r²SCAN+rVV10 gives H2O adsorbed on a full inhibitor layer of isopropanol (bound by iPrOH + OH* → C3H7O* + H2O; 5.0 per nm²) on non-crystalline HfO2 with 6.7 surface OH groups per square nanometer (lateral cell area: 1.19 nm²) (remark: one patch of a glass that a learned potential made) a closest approach of the molecule's O to any surface Hf atom of 2.31 Å, a closest approach of the molecule's H to any surface O atom of 1.83 Å and a net Bader charge of the adsorbed molecule of 0.01 e.